compound & system & theory & remark & segregation energy from its most stable site in bulk Ru, mean per solute atom (negative if bound) [eV] \\
\hline
O solute at an asymmetric (10 -6 -4 1)/(8 -6 -2 -9) boundary (θ = 70°) in HCP Ru & lowest configuration found in the search, areal density 1.99 solute atoms/nm² & RPBE & not checked against measurements; the solute changed the boundary's structure & -2.57 \\